Computed values

RbKCl2 (P4/mmm) (1 + 1 superlattice) was studied in PBE, where its B_0 equals 18 GPa. In the lab, K0.5Rb0.5Cl (alloy, rock salt, Fm-3m) shows a bulk modulus of 16.9 GPa (300 K, adiabatic, from single-crystal constants, resonance).
Within r²SCAN, RbYbSSe (R3m, No. 160) is found to have a volume of 28.5 Å³ per atom.
Within PBEsol, ordered Sr₀.₅Ba₀.₅ZrO₃ (P4/mmm, No. 123) is found to have a volume of 14.4 Å³ per atom.
Within LDA, a sheet of Sb2Se2Te is found to have an E_form of -0.13 eV atom⁻¹.
Within optB88-vdW, ordered LuAuSn₀.₅Ge₀.₅ (P3m1, No. 156) (2 + 2 superlattice) is found to have a volume of 21.9 Å³ per atom.
ordered TiZrSi₀.₅Ge₀.₅ (C2/m, No. 12) (2 + 2 superlattice) was studied in r²SCAN, where its volume equals 18.1 Å³ per atom.
PdNiPt₂Si₂ (P4̄m2, No. 115) (1 + 1 superlattice) was studied in rSCAN, where its E_form equals -0.64 eV atom⁻¹.
A two-dimensional structure of Zn₂PBr (two layers, turned 180°, Br over P) was studied in PBE+D3(BJ), where its calculated E_g (direct) equals 0.163 eV.
Within PET-OMAD-S (machine-learned potential), ordered TiMo₀.₅W₀.₅SeS (P3m1, No. 156) (2 + 2 superlattice) is found to have an E_form of -0.76 eV atom⁻¹.
ordered Cd₀.₅Hg₀.₅As₂ (F222, No. 22) (1 + 1 superlattice) was studied in PET-OMAD-S (machine-learned potential), where its B_0 equals 39 GPa.
ordered TlAlS₀.₅Se₁.₅ (P3m1, No. 156) was studied in PET-OMAD-S+D3(BJ) (machine-learned potential), where its C44 equals 13.84 GPa and its highest phonon frequency at q = 0 for the cell used in the calculation equals 368.8 cm⁻¹.
A sheet of InS (two layers, parallel, S over In) was studied in optB88-vdW, where its E_vac − E_CBM equals 5.30 eV.
Within PET-OMat-S+D3(BJ) (machine-learned potential), FeSeS (P2₁2₁2, No. 18) (2 + 2 superlattice) is found to have a volume of 14.7 Å³ per atom.
InNiCuAg (P4/mmm, No. 123) (1 + 1 superlattice) was studied in PBEsol, where its N(E) within ~0.4 eV of E_F equals 0.487 states/eV per atom.
ordered InAl₀.₅Ga₀.₅O₃ (P6̄m2, No. 187) (1 + 1 superlattice) was studied in SevenNet-l3i5+D3(BJ) (machine-learned potential), where its Debye temperature from elastic constants equals 525.0 K.
A sheet of WSSe was studied in LDA (remark: doubtful), where its E_vac − E_CBM equals 4.04 eV.